Relaxed structures from a DFT study of S on Te's site at the perfect screw dislocation in ZnTe (F-43m)

They can include metastable forms and reference structures, such as a clean host or a free molecule. Learned potentials proposed many of the starting structures, and made any amorphous part.

The host after the guest has left (288 Te and 288 Zn atoms), relaxed in r2SCAN:
576
Lattice="22.9788 -21.1906 2.1604 22.2197 21.1906 -2.162 0 0 17.2967" pbc="T T T"
Zn 32.45 11.065 -1.014
Te 14.897 10.084 -0.885
Te 29.932 10.231 -0.793
Zn 17.401 10.956 -0.708
Te 17.403 13.597 -0.709
Zn 27.399 14.604 -0.669
Te 19.935 6.568 -0.574
Te 27.436 6.684 -0.587
Te 22.418 10.136 -0.61
Zn 24.906 11.052 -0.633
Te 24.907 13.699 -0.587
Zn 19.887 14.512 -0.585
Zn 22.418 7.49 -0.536
Zn 19.957 3.924 -0.383
Te 19.869 17.156 -0.446
Zn 22.343 18.079 -0.394
Te 24.975 3.105 -0.319
Te 22.246 20.721 -0.105
Te 22.625 -0.471 0.048
Zn 25.076 0.471 0.029
Te 15.214 -0.555 0.148
Te 30.012 -0.414 0.093
Zn 17.657 0.374 0.052
Zn 22.719 -3.113 0.333
Te 6.107 3.158 0.338
Te 27.764 -3.938 0.437
Zn 30.277 -3.087 0.536
Zn 38.756 3.846 0.53
Zn 15.239 -3.17 0.558
Zn 8.556 4.104 0.635
Te 32.836 -7.481 0.85
Zn 35.718 0.435 0.846
Te 8.596 6.726 0.759
Te 36.184 3.064 0.879
Zn 12.752 -6.662 0.968
Te 12.749 -4.031 0.971
Zn 33.718 7.542 1.042
Te 11.12 10.149 1.014
Zn 35.362 -6.668 1.129
Te 35.373 -4.023 1.092
Zn 11.13 7.499 1.12
Te 33.712 10.183 1.117
Zn 13.638 10.986 1.241
Te 10.228 -7.478 1.253
Te 13.688 2.946 1.405
Te 16.165 6.53 1.438
Te 31.19 6.746 1.358
Zn 28.668 11.101 1.394
Zn 16.142 14.485 1.434
Zn 37.87 -3.156 1.5
Zn 7.67 -3.078 1.543
Zn 31.135 4.128 1.462
Te 18.662 10.076 1.467
Te 26.175 10.194 1.521
Zn 21.15 10.995 1.546
Te 28.675 13.747 1.465
Zn 16.174 3.869 1.629
Te 23.688 6.628 1.638
Zn 18.66 7.429 1.563
Zn 26.169 7.55 1.577
Te 21.152 13.642 1.573
Zn 23.637 14.558 1.59
Te 5.16 -3.936 1.658
Te 23.616 17.206 1.741
Te 21.239 3.051 1.816
Te 28.7 3.163 1.762
Zn 23.707 3.985 1.82
Te 37.85 -0.544 2.021
Te 7.426 -0.409 1.963
Zn 40.295 0.404 2.043
Zn 2.478 0.471 2.068
Te 18.916 -0.514 2.239
Te 26.344 -0.426 2.225
Zn 13.821 0.317 2.205
Zn 21.369 0.419 2.18
Zn 28.777 0.55 2.219
Zn 24.081 -17.208 2.448
Zn 9.688 0.698 2.441
Te 21.611 -18.141 2.464
Te 23.995 -3.984 2.518
Zn 18.978 -3.154 2.533
Zn 4.837 4.042 2.514
Te 24.063 -14.562 2.633
Zn 26.479 -3.072 2.559
Te 40.079 3.01 2.619
Zn 19.025 -13.762 2.715
Zn 26.547 -13.644 2.693
Te 26.555 -10.996 2.748
Zn 21.524 -10.196 2.722
Te 21.527 -7.545 2.691
Zn 24.015 -6.634 2.675
Te 16.503 -4.063 2.711
Te 19.032 -11.107 2.802
Te 29.062 -7.443 2.801
Zn 16.514 -6.7 2.825
Te 31.593 -3.905 2.78
Te 9.867 3.258 2.828
Te 16.524 -14.671 2.858
Zn 29.05 -10.093 2.878
Zn 14.018 -10.196 3.037
Zn 31.578 -6.574 2.968
Te 14.012 -7.556 3.096
Te 34.331 -0.47 3.116
Zn 35.031 4.038 3.108
Zn 11.508 -3.083 3.165
Zn 34.137 -3.126 3.219
Te 34.982 6.665 3.168
Te 36.614 -7.56 3.331
Te 12.394 6.582 3.339
Zn 32.447 11.074 3.323
Te 11.648 -0.491 3.437
Te 14.894 10.085 3.437
Zn 8.967 -6.568 3.462
Zn 12.44 3.93 3.454
Zn 29.917 7.599 3.547
Te 29.931 10.234 3.535
Te 8.979 -3.912 3.632
Te 32.454 3.316 3.603
Zn 14.909 7.436 3.559
Zn 17.401 10.951 3.608
Te 17.404 13.591 3.599
Te 39.111 -4.068 3.683
Te 19.935 6.569 3.749
Te 27.435 6.685 3.739
Te 22.418 10.136 3.713
Zn 24.906 11.052 3.691
Te 24.907 13.699 3.737
Zn 19.887 14.51 3.734
Zn 27.399 14.604 3.655
Zn 22.418 7.49 3.787
Zn 41.586 -3.155 3.887
Zn 3.877 -3.071 3.86
Zn 32.273 0.77 3.906
Te 17.481 2.998 3.855
Zn 19.956 3.924 3.94
Zn 27.434 4.048 3.913
Te 19.874 17.154 3.871
Zn 22.347 18.079 3.926
Te 24.975 3.105 4.005
Te 41.517 -0.513 4.191
Te 3.737 -0.426 4.19
Zn 6.171 0.543 4.182
Te 22.251 20.72 4.218
Zn 36.587 0.322 4.316
Zn 43.97 0.418 4.251
Zn 25.082 0.471 4.349
Te 22.629 -0.469 4.37
Te 30.054 -0.404 4.428
Zn 17.657 0.374 4.375
Te 15.214 -0.555 4.471
Te 25.352 -18.085 4.586
Zn 20.34 -17.257 4.664
Te 20.245 -4.029 4.706
Zn 22.722 -3.111 4.656
Te 6.105 3.157 4.663
Zn 22.797 -13.697 4.808
Te 27.768 -3.932 4.762
Te 20.31 -14.61 4.852
Te 27.814 -14.51 4.856
Te 22.796 -11.048 4.88
Zn 25.287 -10.138 4.902
Te 25.289 -7.488 4.852
Zn 20.266 -6.674 4.851
Zn 27.784 -6.588 4.935
Zn 15.24 -3.169 4.883
Zn 30.284 -3.085 4.879
Zn 38.769 3.881 4.858
Zn 17.782 -10.218 4.982
Te 17.777 -7.575 4.976
Zn 8.555 4.102 4.96
Zn 15.294 -13.735 5.064
Zn 30.3 -13.606 5.057
Te 30.313 -10.967 5.065
Te 36.288 2.953 5.102
Te 8.595 6.724 5.083
Te 15.279 -11.088 5.167
Te 32.833 -7.486 5.177
Zn 32.833 -10.139 5.294
Zn 12.753 -6.659 5.294
Te 12.749 -4.029 5.296
Te 11.117 10.145 5.339
Te 35.353 -4.023 5.441
Zn 11.128 7.495 5.445
Zn 33.719 7.538 5.38
Te 33.713 10.179 5.448
Zn 35.357 -6.66 5.459
Te 10.227 -7.471 5.583
Zn 13.635 10.982 5.566
Te 13.687 2.945 5.729
Te 31.189 6.745 5.689
Zn 28.665 11.105 5.721
Zn 37.864 -3.186 5.845
Zn 31.14 4.125 5.807
Te 16.163 6.529 5.761
Te 18.661 10.076 5.788
Te 26.173 10.195 5.846
Te 28.673 13.749 5.791
Zn 16.146 14.449 5.753
Zn 7.67 -3.078 5.868
Zn 18.659 7.429 5.885
Zn 26.166 7.551 5.902
Zn 21.148 10.995 5.869
Te 21.15 13.642 5.895
Zn 23.635 14.558 5.913
Te 5.16 -3.936 5.982
Zn 16.172 3.869 5.952
Te 23.686 6.628 5.962
Te 21.236 3.052 6.139
Te 28.701 3.162 6.088
Zn 23.704 3.985 6.142
Te 23.615 17.205 6.064
Te 7.426 -0.41 6.287
Te 37.854 -0.591 6.376
Zn 40.284 0.364 6.403
Zn 2.481 0.471 6.391
Te 26.344 -0.426 6.545
Zn 13.82 0.316 6.529
Zn 21.368 0.419 6.5
Zn 28.779 0.546 6.539
Te 18.915 -0.514 6.562
Te 21.613 -18.137 6.79
Zn 24.084 -17.207 6.775
Te 23.994 -3.982 6.842
Zn 9.687 0.697 6.766
Zn 4.835 4.04 6.84
Zn 18.978 -3.154 6.856
Zn 26.478 -3.072 6.884
Te 40.076 2.992 6.943
Te 24.063 -14.562 6.958
Zn 19.042 -13.749 7.043
Zn 26.547 -13.645 7.018
Zn 21.53 -10.19 7.048
Te 21.528 -7.541 7.016
Zn 24.017 -6.632 6.999
Te 16.503 -4.064 7.036
Te 19.038 -11.097 7.127
Te 26.552 -10.999 7.072
Te 29.055 -7.449 7.126
Te 31.583 -3.92 7.111
Te 16.546 -14.648 7.182
Zn 29.047 -10.097 7.202
Zn 16.514 -6.701 7.15
Te 9.866 3.257 7.152
Zn 31.569 -6.58 7.293
Zn 14.018 -10.198 7.365
Te 14.013 -7.557 7.421
Te 34.272 -0.495 7.385
Zn 35.056 3.923 7.389
Zn 11.508 -3.083 7.49
Te 34.995 6.582 7.462
Zn 34.113 -3.092 7.591
Te 36.609 -7.568 7.657
Te 12.393 6.58 7.664
Zn 32.447 11.069 7.651
Zn 8.965 -6.566 7.791
Te 11.648 -0.491 7.762
Zn 12.44 3.928 7.779
Te 14.894 10.08 7.761
Te 32.461 3.265 7.922
Zn 14.909 7.433 7.883
Zn 29.913 7.601 7.871
Te 29.928 10.236 7.86
Zn 17.402 10.943 7.934
Te 17.406 13.579 7.927
Te 39.132 -4.117 7.989
Te 8.978 -3.91 7.959
Te 22.414 10.137 8.038
Zn 24.902 11.054 8.016
Zn 27.395 14.605 7.981
Te 19.932 6.57 8.074
Te 27.431 6.684 8.062
Zn 22.415 7.491 8.112
Te 24.903 13.7 8.062
Zn 19.887 14.507 8.06
Zn 41.589 -3.163 8.207
Zn 3.876 -3.071 8.184
Te 17.48 2.998 8.179
Zn 27.427 4.047 8.233
Te 19.874 17.149 8.198
Zn 32.276 0.705 8.283
Te 24.969 3.105 8.327
Zn 19.954 3.925 8.264
Zn 22.344 18.075 8.25
Te 41.533 -0.529 8.528
Te 3.738 -0.426 8.515
Zn 6.171 0.542 8.507
Te 22.254 20.717 8.545
Zn 43.974 0.413 8.578
Te 22.623 -0.471 8.691
Zn 36.461 0.248 8.658
Zn 17.657 0.374 8.699
Zn 25.075 0.47 8.666
Te 15.214 -0.556 8.795
Te 30.019 -0.413 8.761
Te 25.35 -18.086 8.914
Zn 20.33 -17.267 8.997
Te 20.241 -4.031 9.031
Zn 22.718 -3.114 8.98
Te 6.105 3.156 8.988
Zn 22.795 -13.701 9.134
Te 27.759 -3.939 9.088
Te 20.31 -14.617 9.179
Te 27.812 -14.512 9.182
Te 22.794 -11.052 9.206
Zn 25.284 -10.142 9.227
Te 25.285 -7.492 9.177
Zn 20.262 -6.677 9.176
Zn 15.239 -3.171 9.207
Zn 30.271 -3.084 9.199
Zn 38.757 3.858 9.182
Zn 17.777 -10.225 9.308
Te 17.774 -7.58 9.301
Zn 27.779 -6.593 9.26
Zn 8.554 4.101 9.285
Zn 15.289 -13.751 9.387
Zn 30.298 -13.608 9.381
Te 30.31 -10.97 9.389
Te 36.278 2.917 9.44
Te 8.594 6.723 9.408
Te 15.274 -11.102 9.491
Te 32.83 -7.493 9.5
Zn 32.83 -10.142 9.619
Zn 12.752 -6.662 9.62
Te 12.749 -4.032 9.62
Zn 33.734 7.496 9.676
Te 11.118 10.142 9.663
Zn 35.352 -6.663 9.787
Te 35.366 -4.037 9.766
Zn 11.128 7.494 9.77
Te 33.717 10.147 9.761
Te 10.227 -7.475 9.909
Zn 13.636 10.977 9.891
Te 31.191 6.737 10.002
Zn 28.662 11.106 10.044
Zn 37.894 -3.173 10.112
Te 13.688 2.945 10.054
Zn 31.141 4.118 10.098
Te 16.164 6.529 10.086
Te 18.659 10.077 10.12
Te 28.671 13.75 10.115
Zn 16.151 14.449 10.079
Zn 7.668 -3.077 10.194
Zn 18.659 7.431 10.213
Zn 26.164 7.552 10.225
Te 26.17 10.195 10.17
Zn 21.147 10.995 10.196
Te 21.147 13.641 10.223
Zn 23.632 14.558 10.24
Te 5.157 -3.934 10.307
Zn 16.173 3.868 10.277
Te 23.683 6.628 10.286
Te 28.696 3.162 10.405
Te 23.612 17.205 10.391
Te 21.234 3.051 10.463
Zn 23.701 3.985 10.465
Te 7.426 -0.409 10.613
Te 37.783 -0.655 10.682
Zn 40.184 0.301 10.699
Zn 2.482 0.469 10.717
Zn 21.366 0.418 10.823
Te 18.913 -0.516 10.886
Te 26.319 -0.431 10.869
Zn 13.821 0.316 10.853
Zn 28.745 0.546 10.854
Te 21.606 -18.143 11.122
Zn 24.076 -17.21 11.103
Zn 9.688 0.697 11.091
Te 23.987 -3.987 11.167
Zn 18.976 -3.156 11.181
Zn 26.47 -3.077 11.207
Zn 4.834 4.04 11.165
Te 24.062 -14.564 11.285
Zn 26.545 -13.646 11.343
Te 21.524 -7.546 11.341
Zn 24.012 -6.637 11.324
Te 40.048 2.957 11.271
Zn 19.033 -13.758 11.367
Te 26.553 -10.999 11.398
Zn 21.524 -10.196 11.372
Te 29.059 -7.446 11.45
Te 16.501 -4.067 11.36
Te 31.598 -3.904 11.427
Te 16.54 -14.665 11.505
Te 19.034 -11.106 11.452
Zn 29.048 -10.095 11.526
Zn 16.511 -6.705 11.475
Te 9.868 3.257 11.476
Zn 31.574 -6.567 11.611
Zn 14.015 -10.207 11.687
Te 14.01 -7.565 11.745
Zn 35.024 3.895 11.694
Zn 11.508 -3.084 11.814
Te 34.35 -0.454 11.792
Te 34.988 6.564 11.784
Zn 34.138 -3.065 11.896
Te 36.615 -7.576 11.979
Te 12.394 6.58 11.988
Zn 32.45 11.06 11.959
Zn 8.964 -6.566 12.114
Te 11.649 -0.492 12.086
Zn 12.441 3.929 12.103
Te 14.896 10.081 12.087
Te 32.434 3.245 12.224
Zn 14.91 7.433 12.209
Zn 29.915 7.598 12.184
Te 29.929 10.233 12.179
Te 39.136 -4.124 12.295
Te 8.977 -3.91 12.283
Zn 17.4 10.953 12.266
Zn 24.903 11.053 12.341
Te 17.402 13.591 12.265
Zn 27.395 14.605 12.306
Te 19.933 6.569 12.4
Te 27.432 6.684 12.384
Zn 22.416 7.49 12.437
Te 22.415 10.136 12.363
Te 24.904 13.7 12.387
Zn 19.884 14.511 12.387
Zn 41.582 -3.165 12.534
Zn 3.873 -3.071 12.51
Zn 32.24 0.674 12.532
Te 17.48 2.997 12.504
Te 19.867 17.154 12.528
Zn 19.955 3.924 12.59
Zn 27.425 4.047 12.551
Zn 22.339 18.076 12.578
Te 24.968 3.104 12.65
Te 41.514 -0.528 12.827
Te 3.737 -0.426 12.842
Zn 6.17 0.543 12.833
Zn 43.957 0.407 12.894
Te 22.245 20.719 12.866
Te 22.617 -0.474 13.018
Zn 17.657 0.373 13.024
Zn 25.066 0.47 12.994
Te 15.214 -0.557 13.12
Te 29.991 -0.419 13.073
Te 25.35 -18.087 13.239
Zn 20.299 -17.286 13.325
Zn 22.715 -3.116 13.305
Te 6.107 3.157 13.311
Te 20.239 -4.034 13.355
Te 27.756 -3.944 13.41
Te 20.299 -14.63 13.504
Te 27.812 -14.511 13.506
Zn 22.785 -13.709 13.459
Te 22.79 -11.059 13.529
Te 25.282 -7.496 13.501
Zn 20.259 -6.68 13.501
Zn 15.239 -3.172 13.531
Zn 30.267 -3.085 13.505
Zn 38.759 3.843 13.503
Zn 17.772 -10.231 13.631
Zn 25.28 -10.146 13.551
Te 17.771 -7.585 13.625
Zn 27.777 -6.597 13.582
Zn 8.556 4.103 13.608
Zn 15.281 -13.763 13.705
Zn 30.298 -13.607 13.705
Te 30.311 -10.969 13.713
Te 8.596 6.725 13.732
Te 15.27 -11.111 13.815
Te 32.831 -7.49 13.821
Zn 35.883 0.365 13.751
Zn 32.831 -10.14 13.941
Zn 12.751 -6.664 13.941
Te 12.749 -4.034 13.944
Te 36.208 3.024 13.856
Zn 33.729 7.506 13.987
Te 11.12 10.148 13.987
Zn 35.357 -6.677 14.106
Te 35.38 -4.045 14.069
Zn 11.129 7.498 14.093
Te 33.715 10.156 14.079
Te 10.228 -7.482 14.226
Zn 13.639 10.981 14.216
Te 31.19 6.739 14.319
Zn 37.898 -3.173 14.405
Te 13.688 2.945 14.378
Zn 31.131 4.123 14.398
Te 16.165 6.53 14.411
Te 18.66 10.079 14.445
Zn 28.666 11.102 14.366
Te 28.674 13.747 14.438
Zn 16.15 14.482 14.415
Zn 7.667 -3.077 14.517
Zn 18.659 7.431 14.538
Zn 26.168 7.55 14.548
Te 26.174 10.194 14.494
Zn 21.149 10.996 14.521
Te 21.149 13.643 14.548
Te 5.157 -3.935 14.632
Zn 16.174 3.868 14.602
Te 23.687 6.627 14.611
Zn 23.634 14.559 14.564
Te 28.692 3.162 14.726
Te 23.612 17.206 14.716
Te 21.238 3.05 14.789
Zn 23.705 3.984 14.792
Te 7.426 -0.409 14.938
Zn 40.206 0.333 14.997
Zn 2.476 0.469 15.041
Te 37.836 -0.681 15.059
Te 18.914 -0.515 15.212
Te 26.318 -0.431 15.195
Zn 13.822 0.316 15.177
Zn 21.367 0.418 15.152
Zn 28.742 0.549 15.178
Te 21.601 -18.146 15.443
Zn 24.071 -17.212 15.425
Zn 9.688 0.698 15.416
Te 23.988 -3.988 15.491
Zn 18.976 -3.156 15.506
Zn 26.472 -3.077 15.53
Zn 4.836 4.042 15.487
Te 24.059 -14.565 15.608
Zn 24.012 -6.638 15.647
Te 40.049 2.966 15.596
Zn 19.024 -13.765 15.688
Zn 26.544 -13.646 15.667
Te 26.553 -10.998 15.721
Zn 21.521 -10.199 15.695
Te 21.523 -7.548 15.664
Te 16.501 -4.066 15.684
Te 31.599 -3.901 15.745
Te 16.526 -14.675 15.831
Te 19.03 -11.111 15.775
Te 29.062 -7.443 15.773
Zn 16.511 -6.704 15.798
Te 9.868 3.258 15.8
Zn 29.049 -10.093 15.85
Zn 31.579 -6.569 15.934
Zn 14.014 -10.206 16.007
Te 14.01 -7.564 16.068
Zn 11.508 -3.084 16.137
Te 34.34 -0.448 16.093
Zn 34.989 4.005 16.053
Te 34.974 6.641 16.13
Zn 34.145 -3.101 16.177
Te 36.62 -7.569 16.304
Te 12.395 6.582 16.312
Zn 8.966 -6.569 16.433
Te 11.649 -0.493 16.409
Zn 12.441 3.93 16.427
Te 32.42 3.293 16.55
Zn 14.911 7.435 16.533
Zn 29.92 7.595 16.51
Te 39.113 -4.082 16.649
Te 8.978 -3.913 16.605
Zn 3.873 -3.071 16.834
Zn 32.209 0.735 16.768
Te 17.482 2.998 16.828
Zn 41.576 -3.162 16.864
Zn 27.433 4.048 16.88
Te 41.512 -0.516 17.15
Te 3.735 -0.426 17.164
Zn 43.962 0.411 17.221
Zn 6.169 0.543 17.156
Te 25.352 -18.086 17.558
Zn 20.306 -17.28 17.644
Te 20.242 -4.031 17.679
Te 20.298 -14.627 17.826
Te 27.814 -14.509 17.829
Zn 22.786 -13.707 17.781
Te 25.286 -7.493 17.824
Zn 20.262 -6.677 17.824
Te 22.791 -11.056 17.853
Zn 25.282 -10.143 17.874
Te 17.774 -7.58 17.948
Zn 27.781 -6.594 17.906
Zn 15.286 -13.747 18.032
Zn 30.301 -13.604 18.029
Te 30.314 -10.965 18.037
Zn 17.776 -10.224 17.954
Te 15.274 -11.098 18.139
Zn 32.835 -10.135 18.265
